Simulation summary

[r2SCAN+rVV10] initially clean Si(100)-p(2×2) with buckled dimers after adsorption of 16.9 F atoms per nm², 1.18 nm² cell (remark: a rebuilt layer, which a real surface needn't reach; this method missed its lab check on level shifts): vacuum-level shift ΔE_vac from the unmodified surface, with the slab-interior potential as reference = 1.23 eV